gas-phase reaction TeHCl → TeH + Cl / PBE0-D3(BJ) / initial-state Te-Cl bond length for the ligand that is lost: 2.332 Å / sum of Wiberg-Mayer bond orders to the leaving ligand: 0.90 / relaxed force constant of the dissociating bond: 238 N/m / sum of Bader atomic charges over the leaving ligand in the reactant: -0.46 e / electronic dissociation energy to frozen fragments: 277 kJ/mol
the gas-phase reaction TeCl2 → TeCl + Cl / PBE0-D3(BJ) / initial-state Te-Cl bond length for the ligand that is lost: 2.319 Å / sum of Wiberg-Mayer bond orders to the leaving ligand: 0.91 / relaxed force constant of the dissociating bond: 239 N/m / sum of Bader atomic charges over the leaving ligand in the reactant: -0.45 e / electronic dissociation energy to frozen fragments: 279 kJ/mol